InGaScAlO₆ [R3, No. 146] by r2SCAN+rVV10 (remark: doubtful: it includes the strain energy of another functional's geometry) => energy of mixing ΔE_mix (reference states: InGaAl₂O₆ and InGaSc₂O₆, both in space group R3) 24.55 meV/atom